When SrGaSiH (P3m1) is calculated with GGA-PBEsol, the heat of formation is -0.4 eV atom⁻¹.
We ran GGA-PBEsol on Ca2IrZn6 (P-3m1) and found that its heat of formation is -0.3 eV atom⁻¹.
When platinum nickel boride (Pt2Ni3B2) (C2/m) is calculated with r²SCAN, the heat of formation is -0.2 eV atom⁻¹.
We ran GGA-PBEsol on La3Ag2NiGa2Sn (Amm2) and found that its heat of formation is -0.5 eV atom⁻¹.
When MgZnHg2STe3 (Amm2) is calculated with GGA-PBEsol, the heat of formation is -0.3 eV atom⁻¹.
When Zn3CuSn3SiP8 (C2) is calculated with PET-MAD-S 1.6 (machine-learned potential), the heat of formation is -0.2 eV atom⁻¹.
When Ta4Pt5 (I4/mmm) is calculated with rSCAN (remark: doubtful: it includes the strain energy of another functional's geometry), the heat of formation is -0.5 eV atom⁻¹.
When Ga4Al2P3Sb3 (Cm) is calculated with rVV10 (remark: doubtful: it includes the strain energy of another functional's geometry), the heat of formation is -0.2 eV atom⁻¹.
When ordered Ba0.5Sr0.5Al2S4 (C222) is calculated with OFR2, the heat of formation is -1.6 eV atom⁻¹.
When platinum triiodide (PtI3) (C2/c) is calculated with PET-OMat-S+D3(BJ) (machine-learned potential), the heat of formation is -0.5 eV atom⁻¹. As measured, Pt2I6 (phase not stated) has a formation enthalpy of -168 kJ/mol.
We ran PET-OMAD-S (machine-learned potential) on lead cadmium sulfide (PbCd3S4) (Cm) and found that its heat of formation is -0.5 eV atom⁻¹.
When yttrium bismuth telluride (Y4BiTe3) (Cmmm) is calculated with HSE, the heat of formation is -1.4 eV atom⁻¹.